Simulation summary

Cu2HfSe3 (space group C2/m) by HSE06 + spin-orbit coupling => intrinsic carrier conc. (T = 600 K) 4.9e+14 per cm³, intrinsic carrier conc. (T = 900 K) 5.6e+16 per cm³